DFT results

| formula | space group | system | method | remark | result |
|---|---|---|---|---|---|
| Al2GaCa2 | C2/m | Zn_Ga defect, 1 of 6 replaced | DFT-HSE06 | - | average DOS within approximately ±0.4 eV of the Fermi level 0.370 states/eV per atom |
| Sn2Pb3S4Se | I4mm | - | PET-OMAD-S (machine-learned potential) | - | lowest zone-centre optic mode frequency (negative when imaginary) -62.15 cm-1 |
| Au2RhY | P4/mmm | neutral V_Au defect, calculated in a cell of 32 atoms | DFT-r2SCAN | - | average outward breathing displacement of the defect's nearest neighbours -0.033 Å; maximum atomic displacement in the host lattice 0.103 Å |
| RhCoAs2S2 | P21 | - | DFT (LDA) | - | excess enthalpy over a mechanical mixture of P213 RhAsS and P213 CoAsS 16.82 meV per atom |
| Ru2ZrSc | Fm-3m | neutral Ru_Zr defect, calculated in a cell of 32 atoms | DFT-HSE06 | doubtful: the average over energy may be far from the value at the Fermi level itself, and can even change the other way | average DOS within approximately ±0.4 eV of the Fermi level 0.316 states/eV per atom |
| SnZrHfS6 | R3 | sheet, 3-layer | HSE12 | - | theoretical bandgap 1.88 eV |
| Sn2SiGe4C | Pm | - | DFT-r2SCAN | - | E_f 0.33 eV per atom |
| (110)-oriented ZnCoY2 surface | Fm-3m | d_slab = 12.0 Å | SCAN+rVV10 | - | theoretical bandgap 0.00 eV |